Calculated properties

cyclo[CH2CH2CHCHCH2CHCHCH]* on Al/Cu-terminated θ CuAl2 (101) was studied in rev-vdW-DF2, where its net atoms-in-molecules (AIM) charge of the adsorbate equals -0.68 e, its adsorbate-induced work function change, one adsorbate per 1.41 nm² equals -0.37 eV and its highest harmonic vibrational frequency of the adsorbate equals 3052 cm-1.

Ti(CH3)Cl adsorbed on Al-terminated Al3Ti(110) precovered with 5.7 Al(CH3) per nm² (1.4 nm² cell) was studied in rev-vdW-DF2 (remark: the layer has a lower arrangement that the search missed; the search may have missed a lower arrangement of the layer), where its net atoms-in-molecules (AIM) charge of the adsorbate equals -0.33 e, its work-function difference between the surface with and without the adsorbate equals -0.06 eV and its highest harmonic vibrational frequency of the adsorbate equals 3029 cm-1.

Within rev-vdW-DF2, Ni(PF3) adsorbed on Ni-terminated δ-Ni2Si(100) (axes b < a < c) precovered with 15.3 Si per nm² (1.05 nm² cell) is found to have a net atoms-in-molecules (AIM) charge of the adsorbate of -0.51 e, a work-function difference between the surface with and without the adsorbate of 0.17 eV and a highest harmonic vibrational frequency of the adsorbate of 828 cm-1.

Within rev-vdW-DF2, MeCp-precovered Ir(111) (1.9 ligands/nm²) with adsorbed N2O (1.61 nm² cell) is found to have a net atoms-in-molecules (AIM) charge of the adsorbate of -0.81 e, a work-function difference between the surface with and without the adsorbate of 0.28 eV and a highest harmonic vibrational frequency of the adsorbate of 1504 cm-1.

AlH(CH3)2(ads) on (Al,Ir)-terminated IrAl(110) with CH3(ads) already present at 7.8 nm⁻² (1.02 nm² cell) was studied in rev-vdW-DF2 (remark: an adsorbed state may be short-lived), where its net atoms-in-molecules (AIM) charge of the adsorbate equals 0.01 e, its work-function difference between the surface with and without the adsorbate equals 0.26 eV and its highest harmonic vibrational frequency of the adsorbate equals 3001 cm-1.

HNMe2 on bare NiO(100) (coverage 0.73 per nm², intact) was studied in r2SCAN+rVV10 (remark: no Hubbard U), where its net QTAIM charge of the adsorbate equals 0.10 e, its vacuum energy level shift on adsorption equals -0.59 eV and its magnitude of the net Hirshfeld spin moment on the adsorbate equals 0.05 Bohr magnetons.

Within rev-vdW-DF2, SiHCl3 on N(CH3)2-covered, Si-terminated Mo3Si(110) (N(CH3)2 coverage 3.7 nm⁻²) (1.35 nm² cell) (remark: the search may have missed a lower arrangement of the layer) is found to have a net atoms-in-molecules (AIM) charge of the adsorbate of -0.01 e, a work-function difference between the surface with and without the adsorbate of 0.20 eV and a highest harmonic vibrational frequency of the adsorbate of 2219 cm-1.

Within r2SCAN+rVV10, AlEt3 adsorbed on bare MgO(100) (coverage 0.71 per nm², intact) is found to have a net QTAIM charge of the adsorbate of -0.08 e and a vacuum energy level shift on adsorption of 0.56 eV.

Within r2SCAN+rVV10, SiMe4 adsorbed on Ge(100)-(2×1), with one OH and one H on each dimer, and every OH on the same side of the row (coverage 0.78 per nm², intact) is found to have a net QTAIM charge of the adsorbate of 0.00 e and a vacuum energy level shift on adsorption of -0.08 eV.

atomic fluorine adsorbed on the Si-terminated (10-12) surface of TaSi2 with 3.9 preadsorbed chlorine atoms per nm² (1.53 nm² cell) was studied in rev-vdW-DF2, where its net atoms-in-molecules (AIM) charge of the adsorbate equals -0.87 e, its work-function difference between the surface with and without the adsorbate equals -0.10 eV and its highest harmonic vibrational frequency of the adsorbate equals 595 cm-1.

H2O2 adsorbed on Si(110), with one H on each top Si atom (coverage 0.80 per nm², intact) was studied in r2SCAN+rVV10 (remark: at best metastable, as a reacted form is lower in r2SCAN+rVV10), where its net QTAIM charge of the adsorbate equals -0.02 e and its vacuum energy level shift on adsorption equals 0.47 eV.

Within rev-vdW-DF2, HCOO(ads) on CO-precovered Rh(211) with a CO areal density of 9.4 × 10^14 cm⁻² (1.07 nm² cell) is found to have a net atoms-in-molecules (AIM) charge of the adsorbate of -0.45 e, a work-function difference between the surface with and without the adsorbate of -0.27 eV and a highest harmonic vibrational frequency of the adsorbate of 2972 cm-1.

CH3OH coadsorbed with acac on Ru(0001) (acac preadsorbed at 2.5 nm⁻²) (1.59 nm² cell, acac: acetylacetonate) was studied in rev-vdW-DF2, where its net atoms-in-molecules (AIM) charge of the adsorbate equals 0.05 e, its work-function difference between the surface with and without the adsorbate equals -0.11 eV and its highest harmonic vibrational frequency of the adsorbate equals 3131 cm-1.

Within r2SCAN+rVV10, CH4 adsorbed on amorphous Si3N4 with 4.3 F and 4.3 NH per nm² (coverage 0.86 per nm², intact) (remark: one small patch, and a learned potential made the glass; the surface is metastable, as it has a lower form) is found to have a net QTAIM charge of the adsorbate of 0.01 e and a vacuum energy level shift on adsorption of -0.05 eV.

H2 adsorbed on Si-terminated RhSi(011) (MnP type, axes b < a < c) carrying 8.8 preadsorbed Cl per nm² (1.58 nm² cell) was studied in rev-vdW-DF2, where its net atoms-in-molecules (AIM) charge of the adsorbate equals 0.04 e, its work-function difference between the surface with and without the adsorbate equals -0.04 eV and its highest harmonic vibrational frequency of the adsorbate equals 3183 cm-1.

CH3CCH3 adspecies on the Al termination of Ni2Al3(10-11) was studied in rev-vdW-DF2, where its net atoms-in-molecules (AIM) charge of the adsorbate equals -1.30 e, its adsorbate-induced work function change, one adsorbate per 1.21 nm² equals 0.08 eV and its highest harmonic vibrational frequency of the adsorbate equals 2913 cm-1.